First-principles data

* V6Ga2C [I4/mmm, tetragonal]: BLYP electronic density of states near the Fermi level (within about 0.2 eV) 0.863 states/eV per atom
* Ag4InSn2Sb [I4/mmm, tetragonal]: rVV10 electronic density of states near the Fermi level (within about 0.2 eV) 0.514 states/eV per atom
* FeRhNi4 [Amm2, orthorhombic], -1% (001) biaxial strain: DFT (r2SCAN) electronic density of states near the Fermi level (within about 0.2 eV) 0.738 states/eV per atom, near-EF spin polarization -68.66 %, highest spin moment of any atom 3.083 μB
* FeIr2Al4 [I4/mmm], on the lattice of FeCo2Al4: r2SCAN-L electronic density of states near the Fermi level (within about 0.2 eV) 0.235 states/eV per atom, highest spin moment of any atom 0.003 μB
* Sr2RhZn [P21/m]: mBEEF electronic density of states near the Fermi level (within about 0.2 eV) 0.427 states/eV per atom
* SrAgAs [I41md, tetragonal]: rSCAN electronic density of states near the Fermi level (within about 0.2 eV) 0.071 states/eV per atom
* Ca2AgGe2 [C2/m, monoclinic]: DFT (LDA) electronic density of states near the Fermi level (within about 0.2 eV) 0.321 states/eV per atom
* Ta2CuCS2 [P3m1]: OFR2 electronic density of states near the Fermi level (within about 0.2 eV) 0.237 states/eV per atom
* CdHg2Te3 [F222]: hybrid DFT (HSE06) electronic density of states near the Fermi level (within about 0.2 eV) 0.348 states/eV per atom
* Sc2TiO [P63/mmc, hexagonal], +2% equibiaxial strain in (0001), other strain components zero: DFT (r2SCAN) electronic density of states near the Fermi level (within about 0.2 eV) 0.823 states/eV per atom, strain energy per atom 10.69 meV/atom, mean in-plane normal stress in the tension-positive convention 5.346 GPa
* Fe2MnPd [Fm-3m], at 5 GPa: vdW-DF-cx electronic density of states near the Fermi level (within about 0.2 eV) 1.635 states/eV per atom, Fermi-surface average of vF 1.666 10⁵ m/s, near-EF spin polarization -9.05 %, highest spin moment of any atom 2.562 μB
* CaLa2CoBi [Imma, orthorhombic]: DFT-PBEsol electronic density of states near the Fermi level (within about 0.2 eV) 0.674 states/eV per atom
* Cu3GaTe4 [I-42m, tetragonal]: MS1 electronic density of states near the Fermi level (within about 0.2 eV) 0.594 states/eV per atom
* CoNiGe2Si2 [R3m]: WC electronic density of states near the Fermi level (within about 0.2 eV) 0.229 states/eV per atom
* Sr2Cr2O5 [Pmmm, orthorhombic]: DFT (r2SCAN) electronic density of states near the Fermi level (within about 0.2 eV) 0.541 states/eV per atom, near-EF spin polarization 98.22 %, highest spin moment of any atom 2.399 μB
* BaVO2H [P4/mmm, tetragonal]: WC electronic density of states near the Fermi level (within about 0.2 eV) 0.386 states/eV per atom, near-EF spin polarization 62.83 %, highest spin moment of any atom 1.319 μB